{"compound": "L12 PdAu3", "system": "ε_[001] = +3%, uniaxial", "method": "EAM (force field)", "lowest optical phonon at the zone centre (negative if imaginary) [cm⁻¹]": 77.73}
{"compound": "C54 TiSi2", "method": "DFT-PBEsol", "lowest optical phonon at the zone centre (negative if imaginary) [cm⁻¹]": 188.9}
{"compound": "MgBeS4", "space_group": "P21/c, #14", "method": "PET-OMAD-S (machine-learned potential)", "lowest optical phonon at the zone centre (negative if imaginary) [cm⁻¹]": 95.60}
{"compound": "FeNiB8", "space_group": "C2/m, #12", "method": "PET-OMat-S (machine-learned potential)", "lowest optical phonon at the zone centre (negative if imaginary) [cm⁻¹]": 132.9}
{"compound": "FeTaSe4", "system": "sheet, +3.6% uniaxial strain along a shortest lattice vector", "method": "PET-MAD-S 1.6 (machine-learned potential)", "lowest optical phonon at the zone centre (negative if imaginary) [cm⁻¹]": 68.22}
{"compound": "HgTe", "space_group": "P3221", "system": "+2% biaxial strain in the (0001) plane, other dimensions held", "method": "DFT (r2SCAN)", "lowest optical phonon at the zone centre (negative if imaginary) [cm⁻¹]": 22.42}
{"compound": "CdSiCS", "space_group": "P3m1, #156", "system": "ε_[0001] = -1.5%, uniaxial", "method": "DFT-PBEsol", "lowest optical phonon at the zone centre (negative if imaginary) [cm⁻¹]": 75.87}
{"compound": "Zr2As3PS12", "space_group": "Pm, #6", "system": "[001]–[010] shear strain: +1.5%", "method": "DFT-PBE", "lowest optical phonon at the zone centre (negative if imaginary) [cm⁻¹]": 50.34}
{"compound": "Hg2ClI", "space_group": "I4mm, #107", "system": "ε_[110] = +3%, uniaxial", "method": "DFT (LDA)", "lowest optical phonon at the zone centre (negative if imaginary) [cm⁻¹]": 20.23}
{"compound": "atokite (Pd3Sn)", "method": "DFT-PBEsol", "lowest optical phonon at the zone centre (negative if imaginary) [cm⁻¹]": 112.7}
{"compound": "Zr2P2S", "space_group": "P63/mmc, #194", "method": "PET-MAD-S 1.6 (machine-learned potential)", "remark": "doubtful: it relaxed to a cell whose proportions differ from the given one's by over 8%", "lowest optical phonon at the zone centre (negative if imaginary) [cm⁻¹]": 21.57}
{"compound": "SrCaVO4", "space_group": "I4mm, #107", "method": "SevenNet-0 (machine-learned potential)", "lowest optical phonon at the zone centre (negative if imaginary) [cm⁻¹]": 80.36}